trigonal BiGaO$_6$Te [P312, trigonal] by DFT (r2SCAN) -> softest optical mode frequency at q = 0 (negative if unstable) 102.1 cm-1, mean electronic dielectric constant ε$_∞$ 4.659, static refractive index n(0) averaged over directions 2.158, extraordinary minus ordinary refractive index 0.014